Computed values

one magnesium atom adsorbed on a 1T-phase SnS₂ monolayer was studied in DFT (PBEsol) (remark: the same calculation in r2SCAN+rVV10 missed its lab check on barriers), where its activation energy for adatom hopping along the easiest direction equals 0.677 eV.

Within r2SCAN+rVV10, S_O near the a-Al₂O₃/monolayer MoS₂ interface (1.4 Å into the amorphous Al2O3 from interface 1, at a site bonded to 3 Al, Fermi level at the VBM of monolayer MoS2, against orthorhombic S8 and O2 molecules) (remark: one site in one model; not converged with the cell's size; not checked against measurements) is found to have a ΔE_f, charge state 0 of 3.45 eV.

An O atom (neighbours Ga at 1.84 Å (which has 4 O), Zn at 1.91 Å (3 O), Zn at 1.92 Å (4 O); 3.41 Å from the defect) at an O vacancy (charge +2; the missing O was bonded to 1 Ga and 3 Zn; nearest metals Zn at 2.3 Å, Zn at 2.8 Å, Zn at 3.3 Å, Zn at 3.3 Å and Zn at 3.6 Å) in amorphous Ga-Zn-O with Ga:Zn = 1:2 (1 eV broadening, energy scale calibrated to ZnO's measured peak) was studied in r2SCAN with half a core hole (remark: such values missed their lab check; a learned potential made the glass; includes a lasting rearrangement of the glass), where its E_onset (O K-edge, σ = 0.25 Mb) equals 532.25 eV, its centroid energy of the O K-edge absorption spectrum between 528 and 548 eV equals 539.03 eV, its energy position of peak 1 of 4 in the O K-edge X-ray absorption near-edge structure equals 534.5 eV, its hν at the 2nd of 4 O K-edge absorption maxima equals 538.1 eV, its energy position of peak 3 of 4 in the O K-edge absorption spectrum equals 543.4 eV and its O K-edge XANES peak energy (peak 4 of 4) equals 546.6 eV.

Within ωB97M-V//r2SCAN+rVV10, acetylacetone (enol) adsorbed on fluorinated monoclinic ZrO2(001), with 7.5 bridging F per nm² (coverage 0.93 per nm², intact) (remark: not checked against measurements) is found to have an adsorbate binding energy E_b (more negative = stronger binding) of -1.57 eV.

HCOOH* dissociation into CHOH* + O* on the Mo(321) surface at an acac coverage of 1.8 nm⁻² (1.67 nm² cell, acac: acetylacetonate) was studied in rev-vdW-DF2 (remark: this method missed its lab check on clean surfaces' barriers; the layer has a lower arrangement that the search missed; the clean surface's cell may differ in width), where its difference in gas-referenced transition-state energy between the covered and clean surfaces (covered − clean) equals 0.19 eV.

Within r2SCAN ΔSCF on r2SCAN+rVV10 geometries, a surface Ta atom (bonded to H and 3 N; level with the adsorbate-free surface's top heavy atom) beside reacted MeOH (split into CH3O (on Ta) and H (on Ta)) on bare θ-TaN(0001), ending in Ta (coverage 1.12 per nm²) (remark: its lab check passed, but had no case like this; the surface is metastable, as it has a lower form; other products may be lower) is found to have a ΔBE(Ta 4f7/2) vs. the substrate peak of -0.96 eV, an initial-state term of ΔE_B(Ta 4f7/2) relative to the substrate line of -0.51 eV and a ΔBE_final(Ta 4f7/2) vs. substrate peak of -0.45 eV.

A carbon–lanthanum defect pair (C_{O}–La_{Hf}) in monoclinic HfO₂ (in its lowest form at each charge) was studied in DD-r2SCAN (remark: the supercell may bias an open shell's anisotropy; not checked against measurements), where its lowest diagonal component of the elastic dipole tensor in its principal axes, for charge state -2 and a Fermi level at the valence band edge (positive if it swells the crystal) equals 22.8 eV, its intermediate principal value of the elastic dipole tensor (positive = expansive) for charge state -2, Fermi level at the VBM equals 29.0 eV and its P_max(q = -2, E_F = E_VBM), largest eigenvalue of the elastic dipole tensor (positive = expansion) equals 37.1 eV.

Within HSE06 on r2SCAN geometries, N replacing Si at an edge-type threading dislocation with an a-type Burgers vector in SiC (P6₃mc) (4H polytype, Burgers vector 1/3⟨11-20⟩, line along [0001], glide plane (1-100), lowest core structure found, one defect per 10.1 Å of line) (remark: the same calculation in r2SCAN missed its lab check in Si; may not be converged with the cell's size; a better reconstructed core would probably bind less) is found to have a binding energy to the dislocation (positive = attractive) at a Fermi level 0.97 eV above the VBM of 5.71 eV and a binding energy to the dislocation (positive = attractive) at a Fermi level 1.89 eV above the VBM of 5.67 eV.

Within RPBE//r2SCAN+rVV10, the etch step (*Si)2(*SiF)SiF → the surface without it + SiF2(g) (SiF2 leaving, with its neighbour's F; doped with As; As in place of a subsurface Si, two bonds from the site) on Si(100)-(2×1), with one F on each dimer atom (1.18 nm² cell) (remark: r2SCAN+rVV10 missed its lab check on desorption; for the first to leave a perfect terrace; for very heavy doping, and the dopant's effect is uncertain by about 0.1 eV) is found to have an E_des of the gaseous product of -0.11 eV.

Within HISS + one-dimensional multiphonon theory with HSE06 coupling, Re on Ti's site in rutile TiO2 (P42/mnm) (net spin 0 μB at charge +3 and 1 μB at charge +2) (remark: depends on the cell's size; the host also self-traps holes; other routes probably dominate; such values missed their lab check badly, and real capture can be far faster) is found to have a direct NMP hole capture cross section, 300 K, charge state +2 of 2.1e-20 cm².

Within optB88-vdW//rev-vdW-DF2, bond scission in Co(CO)₃(NO)* to give Co(CO)₃* and NO* on Si-terminated CoSi₂(111) with a pre-existing Co adlayer of 5.4 atoms per nm² (1.12 nm² cell) (remark: the same calculation in rev-vdW-DF2 missed its lab check on clean surfaces' barriers; the clean surface's value is doubtful; it binds differently on the clean surface) is found to have a difference in gas-referenced transition-state energy between the covered and clean surfaces (covered − clean) of -2.01 eV.

Within LAK on r2SCAN geometries, an O atom (neighbours Ga at 1.92 Å (which has 3 O), In at 2.10 Å (6 O), In at 2.12 Å (6 O); 3.14 Å from the defect) at an O vacancy with one H 3.3 Å away (charge -1; as H on metal; the missing O was bonded to 2 Ga and 1 Zn; the metals nearest to the vacant site are Ga at 1.6 Å, In at 2.0 Å, Ga at 2.2 Å, Zn at 3.3 Å and In at 3.7 Å) in a-InGaZnO (In:Ga:Zn = 10:1:1) (remark: such values missed their lab check; a learned potential made the glass; it may ionize in a larger cell; metals trap two of the electrons, and in HSE06 such forms are almost never as stable as charge +1; includes a lasting rearrangement of the glass) is found to have a ¹⁷O NMR quadrupolar coupling parameter C_Q of 2.71 MHz and an EFG tensor asymmetry of 0.74.

Within r2SCAN+rVV10//rev-vdW-DF2, the cleavage of CF₂C(O)CHC(CF₃)O* into CF₂C(O)CC(CF₃)O* and H* on Al/Cu-terminated η2-CuAl(001) (setting with b shortest and a longest) (remark: not checked against measurements) is found to have a reaction energy at infinite separation of the adsorbed species of 0.71 eV.

Within ωB97M-V/SMD//B3LYP-D4, the second transition state in the aqueous cleavage of the Nb-N bond of NbO(OH)2-NHNbO(OH)2 (a cluster model of the oxidised surface of a nitride of Nb) by H3PO4 (3 further explicit waters, etchant at 1 mol/L, a path on which the metal first binds the new group; at this point: H transfer) is found to have a Wiberg bond index of the Nb–N bond to the leaving group of 0.41.

CHCCHCC(ads) → CHCCHC(ads) + C(ads) on Ir(100) was studied in RPBE//rev-vdW-DF2, where its activation energy from the adsorbed reactant equals 1.25 eV.

Br substituting for one Si atom at a depth of 4.6 Å in Si/Ti-terminated C54-TiSi₂(131) (axes a < b < c) was studied in BEEF-vdW on rescaled rev-vdW-DF2 geometries (remark: the same calculation in rev-vdW-DF2 missed its lab check on pure metals), where its Br_Si defect formation energy with chemical potentials fixed by gas-phase HBr minus ½ H₂ for Br and the elemental solid for Si equals 2.15 eV.

Within ωB97M-V//ωB97X-D3(BJ), the gas-phase protolysis TaH3Cp2 + CH3CH2OH → TaH3(CH3CH2O)Cp + CpH (remark: this method missed its lab check on activation energies; part of the path wasn't followed, so the barrier may be higher) is found to have a H(TS) − H(separated reactants) at 298 K on the singlet (S = 0) surface of 134.5 kJ mol⁻¹.

Within HSE06 hybrid DFT, zirconium on the aluminum site in 2H-AlN (charge 0, spin 1/2, about Cs symmetry, nucleus: N with 3 Al at 1.85 to 1.87 Å and 1 Zr at 2.13 Å, 2.13 Å from the atom with the most spin) (remark: the sign means little, as η is near 1) is found to have a C_Q(¹⁴N) of 0.58 MHz and an asymmetry parameter of the electric-field-gradient (EFG) tensor of 0.97.

A fluorine–manganese defect pair (F_{N}–Mn_{Ga}) in wurtzite GaN (P6₃mc) (net spin 4 μB at charge +2 and 5 μB at charge +1) was studied in HSE06 + one-dimensional multiphonon theory (remark: from an extrapolated curve; other routes probably dominate; such values missed their lab check badly, and real capture can be far faster), where its direct non-radiative multiphonon capture cross-section for electrons at 300 K, defect initially in charge state +2 equals 9e-22 cm², its direct non-radiative multiphonon capture cross-section for electrons at 150 K, defect initially in charge state +2 equals 1.7e-22 cm², its direct non-radiative multiphonon capture cross-section for electrons at 450 K, defect initially in charge state +2 equals 8e-21 cm², its direct multiphonon electron capture coefficient at 300 K for the defect in charge state +2 equals 2.4e-14 cm³/s and its activation energy of the electron capture cross-section near 300 K, charge state +2 equals 0.11 eV.

a single P adatom on monolayer h-BN was studied in r2SCAN+rVV10 (remark: functionals disagree on its spin), where its d_min(adatom–N) at the saddle point of the lowest-energy hopping path equals 3.42 angstrom, its adatom z coordinate at the saddle point of the easiest hop, with the clean surface's topmost atom at z = 0 equals 3.38 angstrom, its Bader partial charge at the lowest-barrier hop's transition state equals 0.01 e and its absolute Hirshfeld spin moment of the adatom at the saddle point of the easiest hop equals 2.88 Bohr magnetons.

A magnesium–magnesium defect pair (Mg_{Al}–Mg_{Al}) in alpha-Al₂O₃ (R3̄c) (charge +1, spin 3/2, about C1 symmetry, nucleus: O with 4 Al at 1.87 to 2.14 Å, 2.46 Å from the atom with the most spin) was studied in HSE06 hybrid DFT (remark: the ground state is unsure), where its isotropic ¹⁷O hyperfine constant A_iso equals -8.77 MHz, its uniaxial hyperfine constant b of the oxygen-17 nucleus (A∥ = a + 2b) equals -10.5 MHz, its e²qQ/h for ¹⁷O equals -1.71 MHz, its asymmetry parameter of the electric-field-gradient (EFG) tensor equals 0.35, its Voronoi atomic spin population ρ equals 0.215 electrons and its net s-electron spin within the atom's projector augmented-wave sphere equals 0.005 electrons.

Germanium on the molybdenum site in hexagonal MoTe₂ was studied in r2SCAN+rVV10 with HSE06 band edges (remark: not converged with the cell's size), where its (0/1-) acceptor level above the valence band equals 0.68 eV and its (0/1-) acceptor level below the conduction band equals 0.51 eV.

The reaction F(g) → F(surface) on clean Ag(111) surface after uptake of 10.4 F atoms/nm² (0.86 nm² cell) was studied in RPBE//r2SCAN+rVV10 (remark: r2SCAN+rVV10 missed its lab check; a rebuilt layer, which a real surface needn't reach), where its avg. reaction energy, zero to current coverage equals -2.97 eV.

The reaction NH3(g) → NH2* + H* (dissociative adsorption; NH2 goes to the In atom and H to the N atom) at two bonded surface atoms (bare In and bare N) on bare GaN(101̄0) (1.32 nm² cell) was studied in r2SCAN+rVV10, where its difference in zero-point energy between the transition state and the adsorbed state equals -0.13 eV, its ZPE correction to the apparent activation barrier, measured from the separated reactants equals -0.03 eV, its zero-point correction to E_ads before reaction equals 0.10 eV and its zero-point energy correction to the reaction energy from the separated reactants to the product equals 0.06 eV.